Computed values

| formula | symmetry | system | functional | remark | result |
|---|---|---|---|---|---|
| amorphous In-Ga-Zn oxide (In:Ga:Zn = 1:1:2) | - | O atom (bonded to 1 In, 1 Ga and 1 Zn; 2.62 Å from the defect) at interstitial H (charge +1; as a hydroxyl; nearest metals In at 2.5 Å, Zn at 2.5 Å, Zn at 2.5 Å, Ga at 2.9 Å and In at 3.2 Å) | LAK on r²SCAN geometries | such values missed their lab check; a learned potential made the glass | C_Q (e²qQ/h) of ¹⁷O 5.42 MHz |
| Rh + Au system (two neutral atoms in free space) | - | collision treated classically, repulsive wall only, lowest state found, as a function of relative translational energy | scalar-relativistic MP2 | not checked against measurements | σMT(E = 100 eV) 5.30 Å² |
| tetragonal Be1 Pd2 | I4/mmm, tetragonal | orientation-averaged, single crystal, diffuse surface scattering (p = 0) | PBEsol + a Boltzmann size-effect model | not checked against measurements; its bulk resistivity comes from a calculation that missed its lab check | thin-film resistivity at 295 K and 5 nm thickness 11.7 uOhm cm; thin-film resistivity at 295 K and 10 nm thickness 8.03 uOhm cm; thin-film resistivity at 295 K and 20 nm thickness 5.96 uOhm cm; thin-film resistivity at 295 K and 50 nm thickness 4.59 uOhm cm |
| melt-quenched amorphous InGaZnO4 (quench rate 270 K/ps) | - | O atom (bonded to 1 Ga and 3 Zn at 1.88 to 2.11 Å), quenched, defect-free, sample ID 8 | HSE06 on r²SCAN geometries | such values missed their lab check; a learned potential made the glass | C_Q (e²qQ/h) of ¹⁷O -1.70 MHz |
| bare (111)-oriented silver surface | - | ordered monolayer of the thiol C6H6S (R-SH → RS* + ½ H2, R = phenyl), molecules packed at 4.63 per nm², 2 to a cell | optB88-vdW on rev-vdW-DF2 geometries | not checked against measurements; without the metal adatoms that real thiolates bind | average reaction energy per adsorbate (uncoated surface and gas as reference, negative = favourable) -1.13 eV |
| β-Ga2O3 | C2/m, monoclinic | nitrogen interstitial, total magnetic moment 0 μB for q = +3 and 1 μB for q = +2, metastable configuration at q = +3 | HSE06 hybrid DFT | the same atoms are lower as another defect | offset ΔQ of the potential energy curve minima for charge states +3 and +2 2.93 amu^½ Å; peak atomic displacement for the +3/+2 charge-state pair 0.17 Å |
| an N dangling bond (backed by two Si) near the interface of Si3N4 on Si(111) | - | 3.1 Å into the amorphous Si3N4 from interface 2 | HSE06 hybrid DFT | one site in one model; one charge is only metastable; the glass itself may hold the carrier; this method missed its lab check | thermodynamic charge-state transition energy (0/-1) from the top of the silicon valence band -0.74 eV; thermodynamic transition level (0/-1), energy below the conduction band minimum of Si 1.86 eV; Fermi level above the amorphous Si3N4 VBM at which charge states 0 and -1 have equal formation energy 0.59 eV; Ec − E(0/-1), amorphous Si3N4 3.85 eV |
| *CHC → *C2 + *H on TaSi2(10-12) (Si-terminated) | - | - | harmonic transition-state theory on optB88-vdW//rev-vdW-DF2 | the same calculation in rev-vdW-DF2 missed its lab check on barriers | log10 of the rate constant of the forward reaction in s⁻¹ at 200 °C -3.6; log10 of the rate constant of the forward reaction in s⁻¹ at 300 °C -0.6; log10 of the rate constant of the forward reaction in s⁻¹ at 400 °C 1.5; log10 of the reverse reaction rate per site in s⁻¹ at unit coverages and 300 °C 5.2 |
| cyclo[CH2CH2CHCHCH] adsorbed on Si/Ti-terminated C54-TiSi2(131) (axes a < b < c) | - | - | rev-vdW-DF2 | - | closest C(ads)–Ti(surf) contact 2.38 Å; closest C(ads)–Si(surf) contact 1.98 Å; closest H(ads)–Ti(surf) contact 2.11 Å; longest intra-adsorbate C-C bond length 1.55 Å; d_C–H of the adsorbed species 1.15 Å |
| the gas-phase dissociation Sn(OtBu)3 → Sn(OtBu)2 + OtBu | - | - | ωB97M-V//ωB97X-D3(BJ) | not checked against measurements | energy required to break the bond at T = 0 K 1.47 eV |
| transformation of NH3 plus GeH2(GeH3)2 into GeH4 plus GeH2(NH2)(GeH3) under aqueous conditions | - | solutes in molecular (undissociated) form, 1 M in pure water, implicit solvation only | LC-ωPBE-D3(BJ)/SMD//B3LYP-D4 | checked against only a few measurements | Gibbs free energy of reaction at 25 °C 39.4 kJ/mol |
| the gas-phase dissociative electron attachment e⁻ + FeMe2 → FeMe⁻ + CH3 | - | - | CCSD(T)//ωB97X-D3(BJ) | not checked against measurements | thermochemical threshold Eth(0 K) 1.84 eV |
| Si(100)-(2×1):H,OH with one of each on every dimer and all OH along the same edge of the row | - | O atom (in CO2; bonded to C) of reacted CO2 (inserted into a surface Si-Si bond), adsorbed at a surface density of 0.85 × 10¹⁴ per cm² | PBEsol ΔSCF on r²SCAN+rVV10 geometries | other products may be lower; less sure, as electrons probably drifted into a level that the hole pulls down | O 1s BE (vs. E_vac of the adsorbate-free surface, one-point calibration to experiment) 535.99 eV |
| Ge | - | substitutional vanadium | DD-RSH-CAM | - | r_min(V–Ge), charge state q = 0 2.51 Å; V off-site displacement, q = 0 0.33 Å; r_min(V–Ge), charge state q = -1 2.46 Å; V off-site displacement, q = -1 0.15 Å |
| cubic diamond (C) | - | substitutional magnesium, charge -2, atom: C with 3 C at 1.48 Å and 1 Mg at 1.83 Å, 1.8 Å from the defect | PBEsol ΔSCF on r²SCAN geometries | such values missed their lab check | change in carbon 1s binding energy from its perfect-crystal value -4.60 eV |
| dissociation of CH3NH* into CH2NH* and H* on N-terminated ε-TaN(10-11) | - | - | harmonic transition-state theory on RPBE//rev-vdW-DF2 | - | log10 of the rate constant of the forward reaction in s⁻¹ at 200 °C 1.8; log10 of the rate constant of the forward reaction in s⁻¹ at 300 °C 3.6; log10 of the rate constant of the forward reaction in s⁻¹ at 400 °C 4.9; log10 of the reverse reaction rate per site in s⁻¹ at unit coverages and 300 °C -1.7 |
| reaction Ru(C2H5)Cp(CO)2* → Ru(CH3CH)Cp(CO)2* + H* on Ru(0001) precovered with 1.3 (Cp) per nm² | - | supercell area of 1.59 nm² | RPBE//rev-vdW-DF2 | - | energy barrier for the surface reaction from the adsorbed initial state 0.50 eV; apparent activation energy relative to the gas-phase reactant 0.30 eV; ΔETS relative to the clean surface (gas-phase reference for both) 0.18 eV |
| cubic Al1 Ni1 | Pm-3m, cubic | suspended (110)-oriented film, 1.21 nm in thickness,, slab of 6 atomic layers, ordered N adlayer (8.6 atoms/nm²) on the top surface | RPBE on rescaled r²SCAN geometries | - | DOS(EF) normalised by the number of atoms in the conductor 0.540 states/(eV atom) |
| O1 Zn1 | - | oxygen self-interstitial, charge +1, spin 1/2, about C1 symmetry, nucleus: O with 4 Zn at 1.93 to 1.98 Å, 2.86 Å from the atom with the most spin | HSE06 hybrid DFT | - | smallest-magnitude principal value of the ¹⁷O hyperfine tensor -1.86 MHz; principal component of A(¹⁷O) with the second-largest magnitude -1.90 MHz; ¹⁷O HFC principal value Aii (greatest in magnitude) -12.6 MHz; A_iso^core(¹⁷O) 2.88 MHz |
| oxygen vacancy near the a-SiO2/a-InGaZnO4 interface | - | 1.3 Å into the amorphous InGaZnO4 from interface 1, total charge 0, reaction: the O vacancy + H2 → 2 H on its cations | HISS | one path at one site in one model; not checked against measurements | initial-state energy relative to the isolated neutral site and gas-phase H2 0.74 eV; TS energy referenced to the separated reactants, neutral site and gas-phase H2 1.56 eV; relative energy of the final state (zero: separated neutral site and H2 gas molecule) 0.37 eV |
| thermal ALD of Ni2Si on Ni-terminated δ-Ni2Si(100) (axes b < a < c) from NiCp(NO), then Si2Cl6, then H2 | - | doses: 10 Pa for 2 s then 100 Pa for 10 s then 100 Pa for 10 s, with 5 s purges | a mean-field microkinetic model on optB88-vdW//rev-vdW-DF2 (worse than guessing on published processes) | this model missed its lab check; the precursor already loosens a ligand as it lands; the model has no sink for the precursor's carbon, so any that stays limits growth; self-limited growth | net per-cycle Ni growth at 300 °C 6.4 atoms/nm²; net per-cycle Si growth at 300 °C 2.5 atoms/nm² |
| gas-phase dissociation SeMe(NCO)⁺ → Se(NCO)⁺ + CH3 | - | - | ωB97M-V//ωB97X-D3(BJ) | not checked against measurements | dissociation energy at 0 K 3.13 eV |
| decomposition of surface-bound CH3CH(CH)NC(CH3)O to surface-bound CH3CH(C)NC(CH3)O and hydrogen adatom on Co(0001) | - | - | optB88-vdW//rev-vdW-DF2 | not checked against measurements | reaction energy for separately adsorbed reactants and products -0.09 eV |
| H-covered Si(110) | - | reaction H* + H* → H2(g) (recombinative desorption) at two bonded surface atoms (Si-H and Ge-H), 1.25 nm² cell | r²SCAN+rVV10 | other bonds change too; the surface rearranged as it relaxed | zero-point energy difference between transition state and initial state -0.10 eV; zero-point correction to ΔE_rxn, to the separated products -0.16 eV |
| gaseous Mo(allyl)(CO)2⁺ | - | singlet, cation of: (allyl)dicarbonylmolybdenum | ωB97M-V//ωB97X-D3(BJ) | - | triplet energy relative to the singlet (without ZPE) 0.24 eV |
| hexagonal B2 Lu1 Ru3 | P6/mmm, hexagonal | relaxed using the r2SCAN functional | LAK | - | product of bulk resistivity and electron mean free path for current along a, with constant mean free path 13.5 ×10⁻¹⁶ Ω m²; ρ₀λ product along c (constant mean free path approximation) 8.35 ×10⁻¹⁶ Ω m²; constant-mean-free-path ρλ (harmonic mean over the three principal axes) 11.2 ×10⁻¹⁶ Ω m² |
| gas-phase ion-pair formation e⁻ + Sn(OtBu)3 → Sn(OtBu)2⁻ + OtBu⁺ (rearranged) + e⁻ | - | - | ωB97M-V//ωB97X-D3(BJ) | not checked against measurements | thermochemical threshold Eth(0 K) 6.60 eV |
| amorphous In-Ga-Zn-O (In:Ga:Zn = 2:1:2) | - | H atom (of a hydroxyl; nearest O at 0.969 and 2.67 Å; its O has In at 2.16 Å (which has 6 O), In at 2.31 Å (6 O)) at interstitial H (charge +1; as a hydroxyl; nearest metals In at 2.6 Å, In at 2.7 Å, Zn at 2.7 Å, Zn at 2.8 Å and Zn at 3.0 Å) | LAK on r²SCAN geometries | such values missed their lab check, which had only other elements; a learned potential made the glass | quadrupolar coupling C_Q(²H) 0.299 MHz; quadrupolar asymmetry 0.02 |
| gas-phase reaction BMe2(OiPr) → BHMe2 + Me2CO | - | - | transition-state theory on ωB97M-V//PBE0-D3(BJ) | not checked against measurements | log10(k∞/s⁻¹) at 200 °C -9.6; log10(k∞/s⁻¹) at 300 °C -5.6; log10(k∞/s⁻¹) at 400 °C -2.7 |
| a-InGaO (In:Ga = 1:1) | - | Ga atom (bonded to 4 O; 3.16 Å from the defect) at interstitial H (charge +1; as a hydroxyl; nearest metals In at 2.6 Å, Ga at 2.8 Å, In at 2.8 Å, Ga at 3.0 Å and Ga at 3.0 Å) | r2SCAN meta-GGA | not checked against measurements; a learned potential made the glass; without the cell's charged background, about 0.2 eV higher per unit of positive charge; with the core hole its sign may differ | initial-state ΔBE(Ga 1s) vs. the Ga mean in the defect-free film -0.04 eV; initial-state Ga 1s core-level binding energy shift relative to the same atom in the defect-free structure 0.06 eV |
| MoCl adsorbed on Si-terminated tetragonal MoSi2(112) precovered with 12.1 O per nm² | - | 1.24 nm² cell | rev-vdW-DF2 | this method missed its lab check on clean surfaces; the surface itself rearranges; the layer rearranges into a higher form than its reference, and a lower one may exist; an adsorbed atom has sunk below the surface; the layer has a lower arrangement that the search missed; may include a further rebuilding of the surface | formation energy relative to Mo(s), HCl(g) and H2(g) 0.77 eV; change in adsorbate binding energy from the clean surface (positive = weakened, negative = strengthened) 2.19 eV |
| amorphous In-Ga-Zn oxide (In:Ga:Zn = 2:1:1) | - | O atom (neighbours Ga at 2.03 Å (which has 5 O), In at 2.03 Å (4 O), In at 2.27 Å (5 O), In at 2.28 Å (5 O); 2.56 Å from the defect) at an O vacancy holding one H (charge +1; as H on metal; the missing O was bonded to 4 In; nearest metals In at 2.0 Å, In at 2.3 Å, In at 2.5 Å, In at 2.7 Å and In at 3.6 Å) | LAK on r²SCAN geometries | such values missed their lab check; a learned potential made the glass | C_Q (e²qQ/h) of ¹⁷O -2.01 MHz; quadrupolar asymmetry 0.44 |